Calculated properties

## TiSiC2 (P3m1, #156), vanadium substituting for Si (site 2 of 2), ε_biaxial = +2%, strain plane (0001) in the ordered-cell basis, V doping level 25%
GGA-PBEsol results
unit cell dimension a: 3.242 angstrom
unit-cell edge length c: 10.38 angstrom
average bond length at the dopant site (4 nearest neighbors): 1.940 angstrom
volumetric strain based on volume per atom: -0.550 %

## HgBrI (P-4m2)
PBE+D3(BJ) results
unit cell dimension a: 4.334 angstrom
unit-cell edge length c: 11.69 angstrom